We ran DFT-PBEsol on ordered Cd$_{0.75}$Zn$_{0.25}$S$_{0.5}$Se$_{0.5}$ (Cmm2) and found that its lowest zone-centre optic mode frequency (negative when imaginary) is 44.22 1/cm.